Calculated properties

When gaseous GaCl2(iPr-amd)⁻ (doublet, anion of: dichloro(N,N'-diisopropylacetamidinato)gallium) is calculated with ωB97X-D3(BJ), the length of the shortest bond between central Ga and ligand Cl is 2.287 Å, the longest centre–ligand distance r$_{max}$(Ga–Cl) is 2.356 Å, the length of the shortest bond between central Ga and ligand N is 2.010 Å, the longest centre–ligand distance r$_{max}$(Ga–N) is 2.383 Å, the bond angle ∠(Cl–Ga–Cl) is 104 deg and the smallest Cl–Ga–N valence angle is 93 deg.